Computed values

| crystal | symmetry | theory | magnetization M [μB per atom] |
|---|---|---|---|
| Co8Fe4AlSi3 | Pm-3m | r2SCAN-L | 1.41 |